{"compound": "CaHfN2", "space_group": "P63/mmc, No. 194", "method": "HSE06 hybrid DFT", "magnetic moment [μB/atom]": 0.00}